Computed values

Compound & Space group & Case & Theory & Remark & Result \\
\hline
D019 Ti₃Sn & No. 194 & (0001) surface plane, 9.4 Å thick film & PBEsol & - & surface energy 1.74 J/m² \\
Fe₂Pd₈Au & No. 12 & (110) surface plane, 11.2 Å thick film & r²SCAN & - & DOS within ~0.2 eV of E_F 0.572 states/eV per atom; spin polarization near the Fermi level -53.27 %; maximum local spin moment 3.608 μ_B \\
HgZn₄S₃Se₂ & No. 44 & - & HISS & - & theoretical bandgap 2.42 eV \\
β-LiPb & - & nickel substitutional on lithium, 12.5% Ni substitution & PBEsol & doubtful & DOS within ~0.4 eV of E_F 0.434 states/eV per atom \\